According to RPBE ΔSCF on r2SCAN+rVV10 geometries, a surface Ti atom (bonded to 8 Si, and to I of the adsorbate; 0.1 Å above the adsorbate-free surface's top heavy atom; one of 2 alike) beside intact adsorbed HfI4 on bare C54-TiSi2(001) (coverage 0.64 per nm²) (remark: its lab check passed, but had no case like this; the thin slab distorts; the surface is metastable, as it has a lower form; its calibration, in a metal, may not carry over) has a Ti 2p3/2 BE (vs. EF, one-point calibration to experiment) of 453.95 eV.
According to r2SCAN ΔSCF on r2SCAN+rVV10 geometries, a surface Ti atom (bonded to 5 N, and to F of the adsorbate; 0.1 Å below the adsorbate-free surface's top heavy atom; one of 2 alike) beside intact adsorbed BF3 on bare TiN(100) (coverage 0.86 per nm²) (remark: its lab check passed, but had no case like this; its calibration, in a metal, may not carry over) has a Ti 2p3/2 BE (vs. EF, one-point calibration to experiment) of 454.87 eV.